{"formula": "silicon", "case": "substitutional Ag impurity, charge -2, spin 1/2, about C1 symmetry, nucleus: Si with 4 Si at 2.36 to 2.37 Å, 3.85 Å from the atom with the most spin", "xc": "HSE06", "remark": "the isotropic part lacks core polarization", "isotropic hyperfine constant a(²⁹Si) [MHz]": -32.6, "axial spin-dipolar term b of the ²⁹Si A-tensor (A∥ = a_iso + 2b) [MHz]": -4.11}